Simulation summary

According to r²SCAN+rVV10, an F atom (in CHF; bonded to C) of reacted CHF3 (split into CHF (on N) and 2 × F (on Si)) on pristine β-Si₃N₄(0001) (coverage 0.67 per nm²) (remark: the surface is metastable, as it has a lower form; other products may be lower) has an internuclear distance of the fluorine-carbon bond of 1.31 angstrom and a height above the topmost non-hydrogen atom of the adsorbate-free surface of 1.9 angstrom.